Calculated properties

crystal; symmetry; theory; states at the Fermi level [per eV per atom]
Zr₄FeS₈; #12; r2SCAN; 0.34
MoTi₂B₂; #127; r2SCAN; 0.47
ZnPdSr₄; #15; r2SCAN; 0.72
SnIr₂SrSb; #129; r2SCAN; 0.57
ordered Hf₀.₅Ti₀.₅Ge₂; #38; r2SCAN; 0.27
In₃Co₂Hf₃; #189; r2SCAN; 0.47
Sn₂AuPd₂; #164; r2SCAN; 0.26
GaPd₉Nb₂; #123; r2SCAN; 0.76
GaIrGe; #216; r2SCAN; 0.55
YSc3; Imm2; r2SCAN; 0.85
Ga₅Zn₆; #12; r2SCAN; 0.28
Cu₃RuSc₄; #123; r2SCAN; 0.64
Ba₄AsOTe; #63; r2SCAN+rVV10; 0.58
Sn₅Pb₂Ce₃; #65; r2SCAN; 0.59
La2YIn; P4/mmm; r2SCAN; 0.98
YSc4Se5; Immm; r2SCAN; 0.59
RhSrGe₂; #63; r2SCAN; 0.45
lacunar spinel V₄GaSe₈; #216; r2SCAN; 0.063
Al₄W₃; #139; r2SCAN; 0.57
Pd₃Fe; #44; r2SCAN; 0.51
Y12Cu5Bi; Immm; r2SCAN; 0.79
Ca3RhAg; Fmmm; r2SCAN; 0.48
Hf₅La; #189; r2SCAN; 0.86
NaSr3Mg8; R3m; r2SCAN; 0.64